{"formula": "bulk SiGe (F-43m) in which 0.926% of the silicon sites are occupied by carbon (impurity density 2.2×10²⁰ cm⁻³)", "case": "ordered alloy, periodic array of neutral dopants, at the undoped r2SCAN lattice, no spin-orbit coupling", "xc": "TASK on r²SCAN geometries", "remark": "not checked against measurements", "VBM energy of the doped crystal relative to the pristine VBM, after alignment at the host cores [eV]": -0.002, "spectral weight PKm(k) of the valence band edge state [%]": 99, "VBM weight on C [%]": 0.4, "ΔEC on doping (host-core aligned) [eV]": 0.000, "unfolded weight at the conduction band edge Ec [%]": 98, "carbon character of the conduction band edge [%]": 0.6}
{"formula": "uncovered (110) face of molybdenum", "case": "O atom (bonded to C, and to 2 Mo of the surface) of intact adsorbed CO, coverage 0.89 per nm²", "xc": "PBEsol ΔSCF on r²SCAN+rVV10 geometries", "remark": "not checked against measurements", "O 1s core-electron binding energy shift (ΔCEBE) relative to O bound to C in an isolated CO molecule once the adsorbate-free substrate's work function is added [eV]": -6.18}
{"formula": "gaseous GaMe(OSiH3)", "case": "name: methyl(siloxo)gallium", "xc": "ωB97X-D3(BJ)", "zero-point energy correction [eV]": 1.762}
{"formula": "wurtzite gallium nitride", "case": "Sn_Ga, charge +1, no free-carrier scattering, 1e20 defects/cm³, averaged over directions", "xc": "r²SCAN + T-matrix and Boltzmann transport", "remark": "this method missed its lab check on dopants that give free carriers; the defect's scattering is probably a little low", "lattice contribution to the thermal conductivity at 200 K [W/m-K]": 240, "lattice contribution to the thermal conductivity at 400 K [W/m-K]": 122, "lattice contribution to the thermal conductivity at 600 K [W/m-K]": 83.8}
{"formula": "F on O's site in amorphous In-Ga-Zn oxide (In:Ga:Zn = 2:1:2)", "case": "charge +1, as a fluoride ion, with F bonded to Ga at 1.83 Å, Ga at 2.14 Å, In at 2.42 Å", "xc": "r2SCAN", "remark": "a learned potential made the glass", "ω_max of the defect (harmonic, host fixed) [cm-1]": 530, "net Bader charge of that fluorine atom [e]": -0.79}
{"formula": "amorphous Al2O3 with 7.2 OH per nm²", "case": "reaction W(CO)6 → W(CO)5* + CO, 1.11 nm² cell", "xc": "optB88-vdW//r²SCAN+rVV10", "remark": "not checked against measurements; one patch of a glass that a learned potential made; other bonds change too; the slab has a lower form", "ΔEr for forming the adsorbed products from the non-interacting reactants [eV]": -0.21, "energy of the separated products relative to the separated reactants [eV]": 0.06, "ΔE_des (gaseous product) [eV]": 0.27}
{"formula": "gallium- and tantalum-doped TiO₂ anatase (1 Ga and 1 Ta in place of titanium in 16 formula units)", "case": "lowest arrangement found, stress-free, space group Pmm2", "xc": "r²SCAN+rVV10", "remark": "not checked against measurements", "average length of the bonds to titanium [Å]": 1.946, "shortest Ti–ligand distance [Å]": 1.889, "Ti effective coordination number": 5.9, "Δr_max(Ti) from the ideal site [Å]": 0.08, "average length of the bonds to gallium [Å]": 1.967, "shortest Ga–ligand distance [Å]": 1.938}
{"formula": "cubic yttria", "case": "Cl_O, in its lowest form at each charge", "xc": "r2SCAN", "remark": "not checked against measurements", "Ω_rel at q = 0 [Å^3]": 14.0}
{"formula": "Ti(N(CH3)2)3 adsorbed on Al-terminated Al3Ti(110)", "xc": "rev-vdW-DF2", "net Bader charge of the adsorbate [e]": -0.57, "ΔΦ_ads at an area of 1.87 nm² per adsorbate [eV]": -0.88, "top harmonic vibrational frequency of the adsorbed species [cm-1]": 2999}
{"formula": "wurtzite GaN containing 16.7 at.% gadolinium relative to total cations", "case": "(0001) film at +3% biaxial strain, one quasi-random Ga40Gd8N48 cell", "xc": "PBEsol", "remark": "not checked against measurements", "static relative permittivity εr normal to c at constant strain": 12.43, "static dielectric constant along c at fixed strain": 14.67}
{"formula": "single Au atom on freestanding 1H-TaS₂ monolayer with one S vacancy in the top S layer", "xc": "RPBE on rev-vdW-DF2 geometries", "remark": "the same calculation in r2SCAN+rVV10 missed its lab check", "maximum binding energy over all sites, relative to the free atom (positive = bound) [eV]": 2.69, "ETS − E_free atom for penetration through the sheet [eV]": 1.60, "ΔE_min (ref. adatom on pristine sheet) [eV]": -1.75, "transition-state energy for passing through the sheet, relative to an adatom on the pristine sheet [eV]": 2.53}
{"formula": "first transition state in the aqueous cleavage of the Si-Si bond of Si(SiH3)2(OH)-SiH3 (a cluster model of silicon) by HF2⁻", "case": "4 further explicit waters, etchant at 1 mol/L, associative path; at this point: Si-F forms and 2 H transfers", "xc": "B3LYP-D4/C-PCM", "interatomic distance r(Si-Si) for the bond to the departing group [Å]": 2.345, "imaginary frequency (absolute value) [cm-1]": 121, "r(Si–F, forming) [Å]": 2.179, "angle of the bond being formed to the leaving-group bond [°]": 78}